crystal	case	method	remark	result
monoclinic HfO₂(010) with tungsten(110) top and bottom electrodes	W atom (bonded to 10 W at 2.64 to 3.15 Å and 1 Hf at 3.18 Å; 3.8 Å from the defect's centre; in the electrode's outer plane) at C on O's site (1.4 Å outside the electrode's outer plane) in a stack	r²SCAN ΔSCF	atoms' shifts narrowly missed their lab check; one small model of the interface; atoms move off their sites	defect-induced shift in the W 4f binding energy of the same atom -0.49 eV
orthorhombic Hf0.5Zr0.5O2 between W(001) electrodes with 6.0 more O per nm²	W atom (bonded to 2 O at 2.05 to 2.07 Å and 6 W at 2.69 to 3.23 Å; bonded to the added O; in the electrode's outer plane that the polarization points towards) at interstitial O (1.9 Å into the orthorhombic Hf0.5Zr0.5O2 from the electrode's outer plane that the polarization points towards) in a stack	PBEsol ΔSCF on r²SCAN geometries	atoms' shifts narrowly missed their lab check; one small model of the interface; the stack has a lower, rebuilt form; includes a wider rearrangement of the stack	defect-induced shift in the W 4f binding energy of the same atom 0.41 eV; initial-state component of the W 4f CLS vs. the same atom in the defect-free cell 0.41 eV; final-state contribution to the W 4f core-level shift relative to the same atom without the defect 0.00 eV